Calculated properties

* AlPS₄ (I222): PBE+D3(BJ) total-energy difference E − E_P4̄2c 10.11 meV/atom